DFT results

MS-B86bl run on rhombohedral Ag-Cu-Al compound AgCu2Al4 [R-3m] finished: density of states within about 0.4 eV of the Fermi level = 0.288 states/eV per atom
r2SCAN+rVV10 run on monoclinic Ni-Al compound Ni4Al [C2/m], Si on the Al site, 1 out of 6 finished: density of states within about 0.4 eV of the Fermi level = 1.237 states/eV per atom
rVV10 run on NbWS4 [R3m] finished: density of states within about 0.4 eV of the Fermi level = 0.378 states/eV per atom
DFT-r2SCAN run on tetragonal CoPt3Ni2Si6 (cobalt platinum nickel silicide) [P4mm], Al on the Ni site (site 1 of 2), 1 out of 8 finished: density of states within about 0.4 eV of the Fermi level = 0.299 states/eV per atom